Calculated properties

hexagonal KVSe₂ in P6₃/mmc, no. 194 (keeping the KNbSe₂ lattice) was studied in GW (G0W0 from PBEsol), where its computed smallest direct gap equals 0.753 eV.
trigonal Cd₂Mg₆S₅Te₃ in P3m1, no. 156 ((0001)-plane biaxial strain: +1%, cell clamped out of plane) was studied in B3LYP, where its computed smallest direct gap equals 1.759 eV.
C3H8ClNO4 in P21/c was studied in HSE06+D3, where its computed smallest direct gap equals 8.334 eV.
trigonal NaLiZrF₆ in P312, no. 149 was studied in DFT-LDA, where its computed smallest direct gap equals 6.932 eV.
HBr3 in P21/m was studied in HSE06+D3(BJ), where its computed smallest direct gap equals 2.052 eV and its median energy of the optical transitions equals 7.238 eV.
Within rVV10, monoclinic C₁₀H₁₀O₂S₂ in C2/c, no. 15 ((010)-plane biaxial strain: -0.75%) is found to have a computed smallest direct gap of 3.419 eV.
Ag3NO3Se in R3c was studied in M06-2X, where its computed smallest direct gap equals 5.043 eV.
Within optB88-vdW, Pb2SnSSe2 in Imm2 (remark: doubtful: the gap is so narrow that the bands may be crossed or inverted) is found to have a computed smallest direct gap of 0.038 eV.
triclinic Ca₄TiN₄ in P1̄, no. 2 (-1% [001] uniaxial strain) was studied in optPBE-vdW, where its computed smallest direct gap equals 1.734 eV.
monoclinic Mg₂Sn₂P₃As in C2, no. 5 was studied in PBEsol+D3, where its computed smallest direct gap equals 1.037 eV.
rhombohedral Au₃AsSe₃ in R3c, no. 161 was studied in HSE06@PBE, where its computed smallest direct gap equals 1.889 eV.
rhombohedral Sb₂Se₂Te in R3̄m, no. 166 (-1% [0001] uniaxial strain) was studied in B3LYP+SOC, where its computed smallest direct gap equals 0.921 eV.